Formula; Case; Theory; Remark; Initial-state Hf 4f binding-energy shift (relative to the mean line 3 to 5.5 Å from the metal in the orthorhombic Hf0.5Zr0.5O2) [eV]
o-phase Hf0.5Zr0.5O2 with W(001) top and bottom electrodes; model's only Hf atom bonded to five O and two W in the orthorhombic Hf0.5Zr0.5O2 in a stack; PBEsol on r²SCAN geometries; "atoms' shifts narrowly missed their lab check; one small model of the interface; the shift's zero is unsure by a few tenths of an eV; the frozen core made Hf's shifts 21% too large in test molecules"; -0.60